First-principles data

Sn2PtPdBa (I-4m2, tetragonal) by r²SCAN => hyperbolic spectral bandwidth Δ(ħω) 0.00 eV, average interband ε₂ between 800 and 2500 nm 19
AuK2Rb3Sb2 (R-3m, rhombohedral) by r2SCAN+SOC => energy separation of the spin-split valence bands 0.00 meV, linear spin-splitting coefficient for holes 0.00 eV Å, SOC-induced conduction-band spin splitting 0.00 meV, linear spin-splitting coefficient of the conduction band 0.00 eV Å
ordered Mg0.5Zn0.5PdAl (P-3m1, trigonal) by r²SCAN => absorption cross section per particle volume (C_abs/V) for a small sphere immersed in water, 400 to 700 nm 16 μm²/μm³, absorption cross section per particle volume (C_abs/V) for a small sphere immersed in water, 700 to 1350 nm 5.2 μm²/μm³
Ga4Zn4Ag (I4/mmm, tetragonal) by r²SCAN => hyperbolic spectral bandwidth Δ(ħω) 0.00 eV, average interband ε₂ between 800 and 2500 nm 60
MgV2Se4 (C2/m) by r²SCAN => shear modulus G 39.2 GPa, Young's modulus E 97.7 GPa, Poisson's ratio 0.25, mass per unit volume 5.10 g cm⁻³, bulk modulus B 63.6 GPa, universal elastic anisotropy index 0.27
InAgSrF6 (P42nm, tetragonal) by r2SCAN+SOC => energy separation of the spin-split valence bands 0.00 meV, SOC-induced conduction-band spin splitting 0.00 meV
BiNa2RbCl6 (R3, rhombohedral) by r2SCAN+rVV10 shifted to the HSE06 gap => ordinary refractive index at 589 nm 1.83, refractive index n in the crystallographic c direction at λ = 589 nm 1.82
C14H9BrO3S (P21, monoclinic) by r2SCAN+rVV10 => enthalpy of formation -0.10 eV/atom
Sr2HTeF (I-4m2) by r²SCAN => energy separation ΔE to the next valence band 0.94 eV
Ba2RhPdZn6 (Fm-3m) by r²SCAN => Drude plasma energy ħΩ_p 3.51 eV, Fermi-surface rms average of vF 6.07 ×10⁵ m/s, interconnect figure of merit ρλ 27.5 ×10⁻¹⁶ Ω m²
Sc4SiTeSe2 (P2/m) by r²SCAN => Sc–Si nearest-neighbor distance 2.66 Å, Sc–Se nearest-neighbor distance 2.69 Å, Sc–Te nearest-neighbor distance 2.88 Å
Au2CuPd (P4/mmm, tetragonal) by r²SCAN => per-atom electron population of the occupied Pd(4d) states 9.5, DOS-weighted average of E − EF over occupied Pd 4d states -2.13 eV, per-atom electron population of the occupied Cu(3d) states 9.8, DOS-weighted average of E − EF over occupied Cu 3d states -2.41 eV, per-atom electron population of the occupied Au(5d) states 9.7, DOS-weighted average of E − EF over occupied Au 5d states -4.37 eV